First-principles data

When ScAgS2 [P-3m1, no. 164] is calculated with r2SCAN+rVV10, the calculated lowest direct band-gap energy E_dir is 1.536 eV.